First-principles data

r2SCAN run on In5GaAlP7 (space group R3m), -1.2% biaxial strain in the (0001) plane finished: average electron effective mass = 0.13 m_e
TM run on C20H28S4 (space group P-1) finished: average electron effective mass = 1.35 m_e
AK13 run on Cd6MgZnS6Se2 (space group Fmm2), +2.4% biaxial strain in the (010) plane finished: average electron effective mass = 0.29 m_e
TASK run on KAgO2 (space group Pmmm), biaxial ε∥ = -1%, (001) plane finished: average electron effective mass = 1.03 m_e